Simulation summary

Crystal; Space group; System; Functional; Mean density of states in a window of roughly ±0.4 eV centred on EF [states/eV per atom]
SnZnAu2Sr; I-4m2; neutral zinc-site vacancy (V_Zn), periodic cell with 25 atoms; DFT-PBEsol; 0.477
W3VN4; Pmm2; -; TASK; 0.489